Computed values

With r2SCAN, we obtain for an O atom (bonded to 3 Ga; 3.04 Å from the defect) at an O vacancy (charge 0; the missing O was bonded to 3 Ga; nearest metals Ga at 1.4 Å, Ga at 1.7 Å, Ga at 2.3 Å, Ga at 3.0 Å and Ga at 3.6 Å) in am-Ga2O3 (remark: not checked against measurements; a learned potential made the glass; with the core hole its sign may differ) an O 1s binding energy shift in the initial-state approximation, relative to the O mean in the pristine film of 0.54 eV and an O 1s binding energy shift in the initial-state approximation, relative to the same atom without the defect of 0.22 eV. Calculations on an O atom (bonded to 2 In and 2 Zn; 1.93 Å from the defect) at an O vacancy (charge +2; the missing O was bonded to 3 In and 1 Zn; nearest metals In at 2.0 Å, Zn at 2.3 Å, In at 2.4 Å, In at 2.7 Å and In at 3.5 Å) in a-InZnO (In:Zn = 1:3) with r2SCAN (remark: not checked against measurements; a learned potential made the glass; includes a lasting rearrangement of the glass; without the cell's charged background, about 0.2 eV higher per unit of positive charge; with the core hole its sign may differ) yield an O 1s binding energy shift in the initial-state approximation, relative to the O mean in the pristine film of 0.19 eV and an O 1s binding energy shift in the initial-state approximation, relative to the same atom without the defect of 0.43 eV. Calculations on an O atom (bonded to 1 In, 2 Ga and 1 Zn; 3.41 Å from the defect) at an O vacancy (charge 0; the missing O was bonded to 1 In, 1 Ga and 2 Zn; nearest metals Ga at 1.3 Å, Zn at 1.8 Å, Zn at 1.9 Å, In at 2.4 Å and In at 3.3 Å) in amorphous indium gallium zinc oxide with an atomic ratio of In:Ga:Zn = 2:3:1 with r2SCAN (remark: not checked against measurements; a learned potential made the glass; with the core hole its sign may differ) yield an O 1s binding energy shift in the initial-state approximation, relative to the O mean in the pristine film of 0.54 eV and an O 1s binding energy shift in the initial-state approximation, relative to the same atom without the defect of -0.13 eV. With r2SCAN, we obtain for an O atom (bonded to 2 In and 1 Ga; 3.76 Å from the defect) at interstitial H (charge +1; as a hydroxyl; nearest metals In at 2.5 Å, In at 2.5 Å, In at 2.8 Å, In at 3.0 Å and In at 3.3 Å) in amorphous indium gallium zinc oxide with an atomic ratio of In:Ga:Zn = 4:1:1 (remark: not checked against measurements; a learned potential made the glass; without the cell's charged background, about 0.2 eV higher per unit of positive charge; with the core hole its sign may differ) an O 1s binding energy shift in the initial-state approximation, relative to the O mean in the pristine film of -0.11 eV and an O 1s binding energy shift in the initial-state approximation, relative to the same atom without the defect of 0.07 eV. With r2SCAN, we obtain for an O atom (bonded to 4 In; to 3 In without the defect; 2.81 Å from the defect) at an O vacancy holding one H (charge -1; as H on metal; the missing O was bonded to 2 In, 1 Ga and 1 Zn; nearest metals Ga at 1.9 Å, Zn at 2.1 Å, In at 2.2 Å, In at 2.4 Å and In at 3.6 Å) in amorphous indium gallium zinc oxide with an atomic ratio of In:Ga:Zn = 3:2:1 (remark: not checked against measurements; a learned potential made the glass; it may ionize in a larger cell; metals trap two of the electrons, and in HSE06 such forms are almost never as stable as charge +1; without the cell's charged background, about 0.2 eV higher per unit of positive charge; with the core hole its sign may differ) an O 1s binding energy shift in the initial-state approximation, relative to the O mean in the pristine film of 0.42 eV and an O 1s binding energy shift in the initial-state approximation, relative to the same atom without the defect of 0.46 eV. With r2SCAN, we obtain for an O atom (neighbours Ga at 1.84 Å (which has 4 O), In at 2.08 Å (5 O), In at 2.14 Å (5 O); 3.66 Å from the defect) at an O vacancy (charge +2; the missing O was bonded to 1 In and 2 Ga; nearest metals Ga at 1.7 Å, Ga at 1.8 Å, In at 2.1 Å, Ga at 2.9 Å and Ga at 3.2 Å) in a-InGaO (In:Ga = 1:1) (remark: not checked against measurements; a learned potential made the glass; includes a lasting rearrangement of the glass; without the cell's charged background, about 0.2 eV higher per unit of positive charge; with the core hole its sign may differ) an O 1s binding energy shift in the initial-state approximation, relative to the O mean in the pristine film of 0.22 eV and an O 1s binding energy shift in the initial-state approximation, relative to the same atom without the defect of 0.75 eV. Calculations on an O atom (bonded to 3 In and 1 Zn; 2.92 Å from the defect) at interstitial H (charge +1; as a hydroxyl; nearest metals Zn at 2.4 Å, In at 2.5 Å, In at 2.6 Å, In at 2.7 Å and Zn at 2.8 Å) in a-InZnO (In:Zn = 2:1) with r2SCAN (remark: not checked against measurements; a learned potential made the glass; without the cell's charged background, about 0.2 eV higher per unit of positive charge; with the core hole its sign may differ) yield an O 1s binding energy shift in the initial-state approximation, relative to the O mean in the pristine film of 0.10 eV and an O 1s binding energy shift in the initial-state approximation, relative to the same atom without the defect of 0.10 eV. Calculations on an O atom (bonded to 2 In and 1 Zn; to 2 In and 2 Zn without the defect; 3.18 Å from the defect) at an O vacancy (charge +2; the missing O was bonded to 1 In, 1 Ga and 2 Zn; nearest metals Zn at 2.6 Å, In at 2.6 Å, Ga at 2.7 Å, Zn at 2.8 Å and Ga at 3.2 Å) in amorphous In-Ga-Zn oxide (In:Ga:Zn = 1:1:4) with r2SCAN (remark: not checked against measurements; a learned potential made the glass; without the cell's charged background, about 0.2 eV higher per unit of positive charge; with the core hole its sign may differ) yield an O 1s binding energy shift in the initial-state approximation, relative to the O mean in the pristine film of -0.02 eV and an O 1s binding energy shift in the initial-state approximation, relative to the same atom without the defect of -0.54 eV. With r2SCAN, we obtain for an O atom (bonded to 4 In; 3.23 Å from the defect) at an O vacancy holding one H (charge -1; as H on metal; the missing O was bonded to 3 In and 1 Ga; nearest metals Ga at 1.6 Å, In at 1.8 Å, In at 2.3 Å, In at 2.7 Å and In at 3.4 Å) in amorphous indium gallium zinc oxide with an atomic ratio of In:Ga:Zn = 3:1:1 (remark: not checked against measurements; a learned potential made the glass; metals trap two of the electrons, and in HSE06 such forms are almost never as stable as charge +1; without the cell's charged background, about 0.2 eV higher per unit of positive charge; with the core hole its sign may differ) an O 1s binding energy shift in the initial-state approximation, relative to the O mean in the pristine film of -0.13 eV and an O 1s binding energy shift in the initial-state approximation, relative to the same atom without the defect of -0.11 eV. Calculations on an O atom (bonded to 4 Zn; 2.73 Å from the defect) at interstitial H (charge -1; as H on metal; nearest metals Zn at 1.7 Å, Zn at 1.7 Å, Zn at 2.1 Å, Zn at 2.6 Å and In at 3.1 Å) in amorphous In-Zn oxide (In:Zn = 1:5) with r2SCAN (remark: not checked against measurements; a learned potential made the glass; usually not the lowest form at this charge; without the cell's charged background, about 0.2 eV higher per unit of positive charge; with the core hole its sign may differ) yield an O 1s binding energy shift in the initial-state approximation, relative to the O mean in the pristine film of 0.28 eV and an O 1s binding energy shift in the initial-state approximation, relative to the same atom without the defect of -0.14 eV. Calculations on an O atom (bonded to 1 In and 2 Ga; to 3 Ga without the defect; 3.51 Å from the defect) at interstitial H (charge -1; as H on metal; nearest metals Ga at 1.5 Å, Ga at 2.7 Å, Ga at 2.9 Å, In at 3.2 Å and Ga at 3.3 Å) in amorphous In-Ga oxide (In:Ga = 1:5) with r2SCAN (remark: not checked against measurements; a learned potential made the glass; usually not the lowest form at this charge; includes a lasting rearrangement of the glass; without the cell's charged background, about 0.2 eV higher per unit of positive charge; with the core hole its sign may differ) yield an O 1s binding energy shift in the initial-state approximation, relative to the O mean in the pristine film of -0.36 eV and an O 1s binding energy shift in the initial-state approximation, relative to the same atom without the defect of -0.19 eV. Calculations on an O atom (bonded to 3 In; 3.94 Å from the defect) at interstitial H (charge +1; as a hydroxyl; nearest metals Zn at 2.5 Å, In at 2.7 Å, Zn at 2.7 Å, In at 2.8 Å and In at 3.5 Å) in amorphous In-Ga-Zn oxide (In:Ga:Zn = 2:1:2) with r2SCAN (remark: not checked against measurements; a learned potential made the glass; includes a lasting rearrangement of the glass; without the cell's charged background, about 0.2 eV higher per unit of positive charge; with the core hole its sign may differ) yield an O 1s binding energy shift in the initial-state approximation, relative to the O mean in the pristine film of -0.52 eV and an O 1s binding energy shift in the initial-state approximation, relative to the same atom without the defect of 0.06 eV. With r2SCAN, we obtain for an O atom (bonded to 3 In and 1 Zn; 3.11 Å from the defect) at interstitial H (charge -1; as H on metal; nearest metals In at 1.7 Å, In at 1.8 Å, In at 2.7 Å, Zn at 3.4 Å and Zn at 3.6 Å) in a-InZnO (In:Zn = 5:1) (remark: not checked against measurements; a learned potential made the glass; usually not the lowest form at this charge; without the cell's charged background, about 0.2 eV higher per unit of positive charge; with the core hole its sign may differ) an O 1s binding energy shift in the initial-state approximation, relative to the O mean in the pristine film of 0.32 eV and an O 1s binding energy shift in the initial-state approximation, relative to the same atom without the defect of 0.00 eV. Calculations on an O atom (bonded to 1 In and 3 Zn; 3.86 Å from the defect) at interstitial H (charge -1; as a hydroxyl; nearest metals Zn at 2.6 Å, Zn at 2.6 Å, In at 2.6 Å, In at 2.8 Å and In at 2.8 Å) in amorphous In-Ga-Zn oxide (In:Ga:Zn = 2:1:3) with r2SCAN (remark: not checked against measurements; a learned potential made the glass; it may ionize in a larger cell; metals trap two of the electrons, and in HSE06 such forms are almost never as stable as charge +1; includes a lasting rearrangement of the glass; without the cell's charged background, about 0.2 eV higher per unit of positive charge; with the core hole its sign may differ) yield an O 1s binding energy shift in the initial-state approximation, relative to the O mean in the pristine film of -0.17 eV and an O 1s binding energy shift in the initial-state approximation, relative to the same atom without the defect of 0.24 eV. Calculations on an O atom (bonded to 1 Ga and 3 Zn; to 1 Ga and 2 Zn without the defect; 3.58 Å from the defect) at an O vacancy (charge +2; the missing O was bonded to 2 Ga and 1 Zn; nearest metals Ga at 2.3 Å, Zn at 2.3 Å, Ga at 2.4 Å, Ga at 3.1 Å and Ga at 3.4 Å) in a-GaZnO (Ga:Zn = 2:1) with r2SCAN (remark: not checked against measurements; a learned potential made the glass; without the cell's charged background, about 0.2 eV higher per unit of positive charge; with the core hole its sign may differ) yield an O 1s binding energy shift in the initial-state approximation, relative to the O mean in the pristine film of 0.09 eV and an O 1s binding energy shift in the initial-state approximation, relative to the same atom without the defect of 0.15 eV. Calculations on an O atom (bonded to 3 Ga; 2.87 Å from the defect) at an O vacancy (charge +2; the missing O was bonded to 3 Ga; nearest metals Ga at 2.4 Å, Ga at 2.7 Å, Ga at 2.9 Å, Ga at 3.3 Å and Ga at 3.5 Å) in amorphous indium gallium zinc oxide with an atomic ratio of In:Ga:Zn = 1:4:1 with r2SCAN (remark: not checked against measurements; a learned potential made the glass; without the cell's charged background, about 0.2 eV higher per unit of positive charge; with the core hole its sign may differ) yield an O 1s binding energy shift in the initial-state approximation, relative to the O mean in the pristine film of 0.39 eV and an O 1s binding energy shift in the initial-state approximation, relative to the same atom without the defect of -0.26 eV. With r2SCAN, we obtain for an O atom (bonded to 2 In and 1 Ga; 2.92 Å from the defect) at an O vacancy with one H 3.6 Å away (charge -1; as H on metal; the missing O was bonded to 3 In and 1 Ga; the metals nearest to the vacant site are Ga at 1.3 Å, In at 1.7 Å, In at 2.6 Å, In at 2.6 Å and In at 3.7 Å) in a-InGaO (In:Ga = 3:1) (remark: not checked against measurements; a learned potential made the glass; metals trap two of the electrons, and in HSE06 such forms are almost never as stable as charge +1; without the cell's charged background, about 0.2 eV higher per unit of positive charge; with the core hole its sign may differ) an O 1s binding energy shift in the initial-state approximation, relative to the O mean in the pristine film of 0.28 eV and an O 1s binding energy shift in the initial-state approximation, relative to the same atom without the defect of -0.04 eV. Calculations on an O atom (bonded to 1 In, 1 Ga and 1 Zn; 2.73 Å from the defect) at interstitial H (charge -1; as H on metal; nearest metals Zn at 1.7 Å, Ga at 1.9 Å, Zn at 2.4 Å, Ga at 2.5 Å and In at 3.4 Å) in amorphous indium gallium zinc oxide with an atomic ratio of In:Ga:Zn = 1:2:1 with r2SCAN (remark: not checked against measurements; a learned potential made the glass; usually not the lowest form at this charge; without the cell's charged background, about 0.2 eV higher per unit of positive charge; with the core hole its sign may differ) yield an O 1s binding energy shift in the initial-state approximation, relative to the O mean in the pristine film of -0.24 eV and an O 1s binding energy shift in the initial-state approximation, relative to the same atom without the defect of -0.08 eV. Calculations on an O atom (bonded to 1 Ga and 3 Zn; 3.24 Å from the defect) at an O vacancy with one H 2.5 Å away (charge -1; as H on metal; the missing O was bonded to 1 Ga and 2 Zn; the metals nearest to the vacant site are Zn at 1.3 Å, Ga at 1.7 Å, Ga at 2.8 Å, Zn at 2.9 Å and Zn at 3.4 Å) in amorphous In-Ga-Zn oxide (In:Ga:Zn = 1:3:6) with r2SCAN (remark: not checked against measurements; a learned potential made the glass; metals trap two of the electrons, and in HSE06 such forms are almost never as stable as charge +1; without the cell's charged background, about 0.2 eV higher per unit of positive charge; with the core hole its sign may differ) yield an O 1s binding energy shift in the initial-state approximation, relative to the O mean in the pristine film of -0.63 eV and an O 1s binding energy shift in the initial-state approximation, relative to the same atom without the defect of -0.35 eV. Calculations on an O atom (bonded to 3 In and 1 Ga; 3.01 Å from the defect) at an O vacancy (charge +2; the missing O was bonded to 1 In and 2 Ga; nearest metals Ga at 2.1 Å, In at 2.2 Å, Ga at 2.6 Å, Ga at 2.8 Å and In at 3.6 Å) in a-InGaO (In:Ga = 2:1) with r2SCAN (remark: not checked against measurements; a learned potential made the glass; includes a lasting rearrangement of the glass; without the cell's charged background, about 0.2 eV higher per unit of positive charge; with the core hole its sign may differ) yield an O 1s binding energy shift in the initial-state approximation, relative to the O mean in the pristine film of 0.48 eV and an O 1s binding energy shift in the initial-state approximation, relative to the same atom without the defect of 0.19 eV. With r2SCAN, we obtain for an O atom (bonded to 2 In and 1 Zn; 2.95 Å from the defect) at an O vacancy holding two H (charge +2; as one H on metal and a hydroxyl; the missing O was bonded to 2 In and 1 Ga; nearest metals Ga at 1.8 Å, In at 2.3 Å, In at 2.4 Å, Zn at 3.4 Å and Zn at 3.7 Å) in amorphous indium gallium zinc oxide with an atomic ratio of In:Ga:Zn = 5:1:6 (remark: not checked against measurements; a learned potential made the glass; without the cell's charged background, about 0.2 eV higher per unit of positive charge; with the core hole its sign may differ) an O 1s binding energy shift in the initial-state approximation, relative to the O mean in the pristine film of 0.11 eV and an O 1s binding energy shift in the initial-state approximation, relative to the same atom without the defect of 0.36 eV. With r2SCAN, we obtain for an O atom (bonded to 3 In and 2 Zn; 2.92 Å from the defect) at interstitial H (charge -1; as a hydroxyl; nearest metals Zn at 2.3 Å, Zn at 2.5 Å, In at 2.8 Å, Zn at 3.3 Å and In at 3.3 Å) in a-InZnO (In:Zn = 1:1) (remark: not checked against measurements; a learned potential made the glass; it may ionize in a larger cell; metals trap two of the electrons, and in HSE06 such forms are almost never as stable as charge +1; without the cell's charged background, about 0.2 eV higher per unit of positive charge; with the core hole its sign may differ) an O 1s binding energy shift in the initial-state approximation, relative to the O mean in the pristine film of -0.17 eV and an O 1s binding energy shift in the initial-state approximation, relative to the same atom without the defect of -0.02 eV. Calculations on an O atom (bonded to 1 Ga and 2 Zn; 3.13 Å from the defect) at interstitial H (charge -1; as a hydroxyl; nearest metals Ga at 2.4 Å, Zn at 2.4 Å, Zn at 2.5 Å, Zn at 2.6 Å and Zn at 2.7 Å) in a-GaZnO (Ga:Zn = 1:2) with r2SCAN (remark: not checked against measurements; a learned potential made the glass; metals trap two of the electrons, and in HSE06 such forms are almost never as stable as charge +1; without the cell's charged background, about 0.2 eV higher per unit of positive charge; with the core hole its sign may differ) yield an O 1s binding energy shift in the initial-state approximation, relative to the O mean in the pristine film of -0.05 eV and an O 1s binding energy shift in the initial-state approximation, relative to the same atom without the defect of 0.11 eV. Calculations on an O atom (bonded to 3 Ga; 2.80 Å from the defect) at an O vacancy holding two H (charge +2; as one H on metal and a hydroxyl; the missing O was bonded to 2 Ga and 1 Zn; nearest metals Ga at 1.7 Å, Zn at 2.0 Å, Ga at 2.9 Å, Zn at 3.0 Å and Ga at 3.3 Å) in a-GaZnO (Ga:Zn = 1:5) with r2SCAN (remark: not checked against measurements; a learned potential made the glass; without the cell's charged background, about 0.2 eV higher per unit of positive charge; with the core hole its sign may differ) yield an O 1s binding energy shift in the initial-state approximation, relative to the O mean in the pristine film of 0.93 eV and an O 1s binding energy shift in the initial-state approximation, relative to the same atom without the defect of 0.60 eV. Calculations on an O atom (bonded to 2 In and 2 Zn; 3.98 Å from the defect) at two interstitial H from a split H2 (charge 0; as one H on metal and a hydroxyl; the metals nearest to either H are In at 1.7 Å, Zn at 2.4 Å, Zn at 2.4 Å, In at 2.8 Å and Zn at 3.4 Å) in amorphous InGaZnO4 of low density (4.75 g/cm³) with r2SCAN (remark: not checked against measurements; a learned potential made the glass; the structure isn't a minimum in HSE06; with the core hole its sign may differ) yield an O 1s binding energy shift in the initial-state approximation, relative to the O mean in the pristine film of 1.03 eV and an O 1s binding energy shift in the initial-state approximation, relative to the same atom without the defect of 0.25 eV. With r2SCAN, we obtain for an O atom (bonded to 2 In and 2 Zn; 3.46 Å from the defect) at an O vacancy (charge +2; the missing O was bonded to 2 In and 1 Ga; nearest metals In at 1.4 Å, In at 2.5 Å, Zn at 2.9 Å, Ga at 3.0 Å and Zn at 3.3 Å) in amorphous indium gallium zinc oxide with an atomic ratio of In:Ga:Zn = 5:1:3 (remark: not checked against measurements; a learned potential made the glass; includes a lasting rearrangement of the glass; without the cell's charged background, about 0.2 eV higher per unit of positive charge; with the core hole its sign may differ) an O 1s binding energy shift in the initial-state approximation, relative to the O mean in the pristine film of -0.18 eV and an O 1s binding energy shift in the initial-state approximation, relative to the same atom without the defect of -0.12 eV. Calculations on an O atom (bonded to 1 In and 2 Ga; 3.76 Å from the defect) at interstitial H (charge +1; as a hydroxyl; nearest metals Ga at 2.4 Å, Zn at 2.6 Å, Ga at 2.7 Å, Ga at 2.9 Å and Zn at 3.0 Å) in amorphous indium gallium zinc oxide with an atomic ratio of In:Ga:Zn = 1:3:2 with r2SCAN (remark: not checked against measurements; a learned potential made the glass; without the cell's charged background, about 0.2 eV higher per unit of positive charge; with the core hole its sign may differ) yield an O 1s binding energy shift in the initial-state approximation, relative to the O mean in the pristine film of 0.10 eV and an O 1s binding energy shift in the initial-state approximation, relative to the same atom without the defect of 0.05 eV. With r2SCAN, we obtain for an O atom (bonded to 1 In and 2 Ga; 2.80 Å from the defect) at an O vacancy (charge 0; the missing O was bonded to 3 Ga; nearest metals Ga at 1.6 Å, Ga at 2.0 Å, Ga at 2.1 Å, In at 3.3 Å and Ga at 3.4 Å) in a-InGaO (In:Ga = 1:2) (remark: not checked against measurements; a learned potential made the glass; includes a lasting rearrangement of the glass; with the core hole its sign may differ) an O 1s binding energy shift in the initial-state approximation, relative to the O mean in the pristine film of 0.42 eV and an O 1s binding energy shift in the initial-state approximation, relative to the same atom without the defect of -0.06 eV. With r2SCAN, we obtain for an O atom (bonded to 2 Ga and 1 Zn; 3.75 Å from the defect) at an O vacancy holding one H (charge -1; as H on metal; the missing O was bonded to 3 Ga; nearest metals Ga at 1.8 Å, Ga at 1.8 Å, Ga at 2.5 Å, Ga at 3.4 Å and Ga at 3.7 Å) in a-GaZnO (Ga:Zn = 5:1) (remark: not checked against measurements; a learned potential made the glass; metals trap two of the electrons; without the cell's charged background, about 0.2 eV higher per unit of positive charge; with the core hole its sign may differ) an O 1s binding energy shift in the initial-state approximation, relative to the O mean in the pristine film of -0.21 eV and an O 1s binding energy shift in the initial-state approximation, relative to the same atom without the defect of -0.21 eV. With r2SCAN, we obtain for an O atom (bonded to 3 Ga; 3.27 Å from the defect) at an O vacancy holding one H (charge -1; as H on metal; the missing O was bonded to 1 In, 1 Ga and 1 Zn; nearest metals Zn at 1.5 Å, Ga at 1.8 Å, In at 2.0 Å, Ga at 2.7 Å and Zn at 3.5 Å) in amorphous In-Ga-Zn oxide (In:Ga:Zn = 2:1:1) (remark: not checked against measurements; a learned potential made the glass; the structure isn't a minimum in HSE06; it may ionize in a larger cell; metals trap two of the electrons, and in HSE06 such forms are almost never as stable as charge +1; without the cell's charged background, about 0.2 eV higher per unit of positive charge; with the core hole its sign may differ) an O 1s binding energy shift in the initial-state approximation, relative to the O mean in the pristine film of 0.13 eV and an O 1s binding energy shift in the initial-state approximation, relative to the same atom without the defect of -0.26 eV. Calculations on an O atom (of a hydroxyl; neighbours In at 2.18 Å (which has 6 O), In at 2.19 Å (6 O); H at 0.967 Å; 0.97 Å from the defect) at an O vacancy holding two H (charge +2; as one H on metal and a hydroxyl; the missing O was bonded to 1 Ga and 2 Zn; nearest metals Ga at 1.9 Å, Zn at 2.0 Å, Zn at 2.5 Å, Ga at 3.3 Å and Zn at 3.4 Å) in amorphous In-Ga-Zn oxide (In:Ga:Zn = 1:1:2) with r2SCAN (remark: not checked against measurements; a learned potential made the glass; without the cell's charged background, about 0.2 eV higher per unit of positive charge; with the core hole its sign may differ) yield an O 1s binding energy shift in the initial-state approximation, relative to the O mean in the pristine film of 0.44 eV and an O 1s binding energy shift in the initial-state approximation, relative to the same atom without the defect of 1.22 eV. With r2SCAN, we obtain for an O atom (bonded to 4 In; 3.99 Å from the defect) at an O vacancy (charge +2; the missing O was bonded to 4 In; nearest metals In at 2.1 Å, In at 2.2 Å, In at 2.5 Å, In at 2.7 Å and In at 3.0 Å) in amorphous indium gallium zinc oxide with an atomic ratio of In:Ga:Zn = 10:1:1 (remark: not checked against measurements; a learned potential made the glass; includes a lasting rearrangement of the glass; without the cell's charged background, about 0.2 eV higher per unit of positive charge; with the core hole its sign may differ) an O 1s binding energy shift in the initial-state approximation, relative to the O mean in the pristine film of -0.33 eV and an O 1s binding energy shift in the initial-state approximation, relative to the same atom without the defect of 0.08 eV.